Simulation summary

[DFT (PBEsol)] rhombohedral NiLaO3, Pd_Ni, 1 of 8 replaced: density of states N(E) averaged over approximately EF ± 0.4 eV = 0.388 states/eV per atom
[HSE06+D3(BJ)] VMo3S3Se5 (P3m1), As_Se (site 4 of 5), 1 of 15 replaced: density of states N(E) averaged over approximately EF ± 0.4 eV = 0.168 states/eV per atom, maximum local spin moment = 1.181 Bohr magnetons
[DFT (PBEsol)] Cu2RhSc (P4/mmm), Fe_Rh, 1 of 8 replaced: density of states N(E) averaged over approximately EF ± 0.4 eV = 0.239 states/eV per atom
[r2SCAN-L] RhPt6Au (P4/mmm): density of states N(E) averaged over approximately EF ± 0.4 eV = 1.479 states/eV per atom
[r2SCAN+rVV10] MgLa2CoC (P4/mmm), P substituting for C, 1 in 6: density of states N(E) averaged over approximately EF ± 0.4 eV = 0.674 states/eV per atom
[hybrid DFT (HSE06)] In9Rh2Ba (P6/mmm), Pd_Rh, 1 of 4 replaced: density of states N(E) averaged over approximately EF ± 0.4 eV = 0.266 states/eV per atom
[DFT (r2SCAN)] ZnPd2Ti (I4/mmm), Cd_Zn, doped with 11.1% cadmium (remark: doubtful: the average over energy may be far from the value at the Fermi level itself, and can even change the other way): density of states N(E) averaged over approximately EF ± 0.4 eV = 0.732 states/eV per atom
[optPBE-vdW] In3Te4 (R-3m): density of states N(E) averaged over approximately EF ± 0.4 eV = 0.301 states/eV per atom
[rMS-RPBEl] NbTa3Hf3C7 (P1), neutral V_Hf (site 3 of 3), 28 atoms/cell: density of states N(E) averaged over approximately EF ± 0.4 eV = 0.228 states/eV per atom
[DFT (PBEsol)] Ni6Fe5Si (C2/m): density of states N(E) averaged over approximately EF ± 0.4 eV = 0.841 states/eV per atom, spin polarisation near the Fermi level = -29.28 %, maximum local spin moment = 2.454 Bohr magnetons
[DFT-LDA] Al3MoSc2 (R-3m): density of states N(E) averaged over approximately EF ± 0.4 eV = 0.740 states/eV per atom
[r2SCAN+SOC] Mo5WC3 (Cm), neutral V_Mo (site 4 of 5), 36 atoms/cell: density of states N(E) averaged over approximately EF ± 0.4 eV = 0.476 states/eV per atom
[HISS] SnRe3S4Te4 (R3m), Se_S (next to 3 Re), 1 of 16 replaced: density of states N(E) averaged over approximately EF ± 0.4 eV = 0.315 states/eV per atom
[WC] Al3CrLa2 (P63/mmc), W_Cr, 1 of 6 replaced: density of states N(E) averaged over approximately EF ± 0.4 eV = 0.731 states/eV per atom, spin polarisation near the Fermi level = -4.22 %, net spin magnetisation per cell = 14.64 Bohr magnetons, maximum local spin moment = 3.596 Bohr magnetons
[PBEsol+D3(BJ)] Au: density of states N(E) averaged over approximately EF ± 0.4 eV = 0.290 states/eV per atom
[MS-B86bl] Cd2Au4Ca (I4/mmm), Pt_Au, 1 of 16 replaced: density of states N(E) averaged over approximately EF ± 0.4 eV = 0.292 states/eV per atom